DFT results

compound	symmetry	case	method	Sb acceptor level above the valence band maximum [eV]	depth of the defect's deepest level from the nearer band edge [eV]
MgZnTe2	Pna21, orthorhombic	Sb-for-Te substitution (Sb_Te)	r²SCAN, against HSE06's band edges	0.91	0.91